Calculated properties

With r2SCAN-D4//ωB97X-D3(BJ), we obtain for the gas-phase ligand exchange Ti(CH3)Cl3 + Al(N(CH3)2)3 → Ti(N(CH3)2)Cl3 + Al(N(CH3)2)2(CH3) (remark: not checked against measurements) an enthalpy change from reactants to products at 298 K of -51.9 kJ/mol.
With ωB97M-V//ωB97X-D3(BJ), we obtain for the gas-phase ligand exchange VCl4 + AlH(CH3)2 → VHCl3 + Al(CH3)2Cl (remark: not checked against measurements) an enthalpy change from reactants to products at 298 K of -52.1 kJ/mol, a reaction Gibbs energy ΔrG at 100 °C and 1 bar of -62.7 kJ/mol, a reaction Gibbs energy ΔrG at 200 °C and 1 bar of -65.5 kJ/mol, a reaction Gibbs energy ΔrG at 300 °C and 1 bar of -68.3 kJ/mol and a reaction Gibbs energy ΔrG at 400 °C and 1 bar of -71.2 kJ/mol.